Simulation summary

Within rVV10, ordered Al2S2Te0.5Se0.5 (Cm) (under biaxial strain of -4.5% in the (100) plane) is found to have a mean atomic volume of 22.4 Å³ per atom.
Within PET-MAD-S 1.6 (machine-learned potential), Cl2 Fr2 I3 Nb1 Se1 (Cm) is found to have a mean atomic volume of 38.9 Å³ per atom.
Within DFT-LDA, ordered Ga0.5Al0.5P (R-3m) (under biaxial strain of +1% in the (0001) plane) is found to have a mean atomic volume of 20.5 Å³ per atom.
Within HSE06 hybrid DFT, Al1 In2 N1 P2 (P3m1) is found to have a mean atomic volume of 20.2 Å³ per atom.